Simulation summary

Formula & System & Functional & Remark & Result \\
\hline
uncovered (110) face of molybdenum & surface Mo atom (bonded to 10 Mo, and to C, O and S of the adsorbate; 0.1 Å above the adsorbate-free surface's top heavy atom) beside intact adsorbed COS, adsorbate coverage of 0.89 per nm² & PBEsol ΔSCF on r²SCAN+rVV10 geometries & its lab check passed, but had no case like this; partly dissociated, with a bond stretched by over 18%; at best metastable, as a reacted form is lower & binding energy of the Mo 3d5/2 photoemission line (zero at the Fermi level, calibrated using one measured line) 227.86 eV; Mo 3d5/2 core-level shift with respect to the substrate line -0.03 eV \\
m-HfO2(010) clad between Mo(110) electrode layers & Mo atom (bonded to 2 O at 2.16 to 2.27 Å and 9 Mo at 2.66 to 3.24 Å; bonded to the added O; in the electrode's outer plane) at interstitial O (1.5 Å outside the electrode's outer plane) in a stack & r²SCAN ΔSCF & atoms' shifts narrowly missed their lab check; one small model of the interface & Mo 3d5/2 CEBE (zero at E_F, scale calibrated to one measured line) 228.34 eV; Mo 3d CLS vs. the average BE in the defect-free electrode interior 0.21 eV \\